Hf4AsGaN2 (space group No. 187) by DFT (PBEsol) (remark: without LO-TO splitting) => highest zone-center phonon frequency 517 cm-1
SiSSe (space group No. 65), at 2 GPa by rev-vdW-DF2 => volume 22.4 Å³/atom
CrF4 (space group No. 14) by r2SCAN meta-GGA => largest spin moment on one atom 1.698 μB
ZnMo4C2P (space group No. 187), on the lattice of Nb4ZnC2P by DFT (PBEsol) => density of states within about 0.2 eV of the Fermi level 0.516 states/eV per atom
MoTi2GeSi5 (space group No. 5) by OFR2 => formation energy -0.46 eV/atom
HgAu2GeTe4 (space group No. 121), -0.5% uniaxial strain along [100] by r2SCAN meta-GGA (remark: without LO-TO splitting) => highest zone-center phonon frequency 207 cm-1
Si3C2 (space group No. 8), -1.6% biaxial strain in the (001) plane by MEAM (force field) (remark: doubtful: it relaxed to a cell whose proportions differ from the given one's by over 8%) => energy relative to the unstrained cell -25.15 meV/atom, mean in-plane stress, positive in tension 3.952 GPa
AlB2P2As (space group I-4m2), -1.5% biaxial strain in the (100) plane by HSE06 hybrid DFT => computed smallest direct gap 1.254 eV
NiLaSr2 (space group No. 99), on the lattice of Ca2LaNi by HSE06 hybrid DFT => computed band gap 0.00 eV
AlRb2H5 (space group No. 123), on the lattice of Cs2AlH5 by HSE06 hybrid DFT => lowest optical phonon at the zone centre (negative if imaginary) 18.41 cm⁻¹
ordered Mg0.5Zn0.5KHF2 (space group No. 139) by DFT (PBEsol) => mean electronic relative permittivity 2.568, long-wavelength refractive index (mean over directions) 1.603, birefringence (extraordinary less ordinary index) 0.070
CrLi2O2 (space group No. 164) by HSE06 hybrid DFT (remark: not the ground state) => computed band gap 0.00 eV
Sb4Se4TeS (space group P2/m) by PET-OMAD-S+D3(BJ) (machine-learned potential) => formation energy -0.22 eV/atom
TiBaAs2 (space group No. 194), +3.6% biaxial strain in the (0001) plane by r2SCAN meta-GGA => strain normal to the (0001) plane -2.825 %
ScInSe3 (space group P21/m) by DFT (PBEsol) => mean electron effective mass 0.20 m_e
ordered Mg0.4Cd0.2Zn0.4O (space group No. 119) by r2SCAN+D3(BJ) (remark: doubtful: it includes the strain energy of another functional's geometry) => formation energy -2.03 eV/atom